Calculated properties

formula, case, functional, remark, result
model 3 of the SiO2/Si(001) interface, "Si atom (bonded to 1 H at 1.46 Å, 1 O at 1.64 Å and 2 Si at 2.33 to 2.35 Å; 0.7 Å into the Si from the interface) in a stack", PBEsol ΔSCF on HSE06 geometries, atoms' shifts narrowly missed their lab check; one small model of the interface; the frozen core made Si's shifts 12% too large in test molecules, "Si 2p core-electron binding energy shift (ΔCEBE), with the average inside the silicon set to zero 0.83 eV; initial-state shift ΔEB of the Si 2p level relative to its mean in the interior of the silicon 0.23 eV; final-state part of the Si 2p CLS (vs. Si interior mean) 0.60 eV"
diamond cubic Si, "Bi substitutional neighboring an interstitial N atom, charge 0, atom: Si with 1 N at 1.77 Å, 3 Si at 2.28 to 2.34 Å and 1 Bi at 2.83 Å, 1.8 Å from the defect", HSE06 ΔSCF on r2SCAN geometries, such values missed their lab check; one k-point can split like atoms by about 0.3 eV; the frozen core may make Si's shifts 10 to 20% too large, "EB(Si 2p) − EB(Si 2p, perfect crystal) 0.39 eV"